Simulation summary

Si2SnGe (Pmm2), Al substituting for Si (next to 4 Sn), 1 in 12
functional: PBEsol
energy of substitution: 0.45 eV